First-principles data

With PBE0-D3(BJ)//ωB97X-D3(BJ), we obtain for the gas-phase dissociative ionization e⁻ + Ru(allyl)I(CO) → RuI(CO) + allyl⁺ + 2 e⁻ (remark: not checked against measurements; a ground state's spin is unsure) a thermochemical threshold energy at 0 K of 11.40 eV.